titanium aluminum carbide 312 (No. 194) by r²SCAN, intrinsic part, bands filled at 300 K => collinear spin Hall conductivity from r2SCAN with spins parallel to the spin current 98 ħ/e S/cm, σSH (r2SCAN) -135 ħ/e S/cm
KPd4Tl6 (I-42m) by r²SCAN, intrinsic part, bands filled at 300 K => collinear spin Hall conductivity from r2SCAN with spins parallel to the spin current 316 ħ/e S/cm, σSH (r2SCAN) 502 ħ/e S/cm
SrRu2Ge2 (No. 139) by r²SCAN, intrinsic part, bands filled at 300 K => collinear spin Hall conductivity from r2SCAN with spins parallel to the spin current 39 ħ/e S/cm, σSH (r2SCAN) 100 ħ/e S/cm
Y3CBi (No. 65) by r²SCAN, intrinsic part, bands filled at 300 K => collinear spin Hall conductivity from r2SCAN with spins parallel to the spin current 130 ħ/e S/cm, σSH (r2SCAN) -112 ħ/e S/cm
dinickel phosphide (No. 189) by r²SCAN, intrinsic part, bands filled at 300 K => collinear spin Hall conductivity from r2SCAN with spins parallel to the spin current 25 ħ/e S/cm, σSH (r2SCAN) 276 ħ/e S/cm
Y2Pd7Al12 (P-6) by r²SCAN, intrinsic part, bands filled at 300 K => collinear spin Hall conductivity from r2SCAN with spins parallel to the spin current 315 ħ/e S/cm, σSH (r2SCAN) 19 ħ/e S/cm
TaZnAl (Cmcm) by r²SCAN, intrinsic part, bands filled at 300 K => collinear spin Hall conductivity from r2SCAN with spins parallel to the spin current 33 ħ/e S/cm, σSH (r2SCAN) -739 ħ/e S/cm
Tc2N (No. 194) by r²SCAN, intrinsic part, bands filled at 300 K => collinear spin Hall conductivity from r2SCAN with spins parallel to the spin current 86 ħ/e S/cm, σSH (r2SCAN) -43 ħ/e S/cm
molybdenum phosphide (No. 187) by r²SCAN, intrinsic part, bands filled at 300 K => collinear spin Hall conductivity from r2SCAN with spins parallel to the spin current 88 ħ/e S/cm, σSH (r2SCAN) 264 ħ/e S/cm
ZrNbC2 (No. 166) by r²SCAN, intrinsic part, bands filled at 300 K => collinear spin Hall conductivity from r2SCAN with spins parallel to the spin current 30 ħ/e S/cm, σSH (r2SCAN) -165 ħ/e S/cm
Nb4SiTe4 (No. 55) by r²SCAN, intrinsic part, bands filled at 300 K => collinear spin Hall conductivity from r2SCAN with spins parallel to the spin current 54 ħ/e S/cm, σSH (r2SCAN) -5 ħ/e S/cm
AuGa (No. 62) by r²SCAN, intrinsic part, bands filled at 300 K => collinear spin Hall conductivity from r2SCAN with spins parallel to the spin current 106 ħ/e S/cm, σSH (r2SCAN) 207 ħ/e S/cm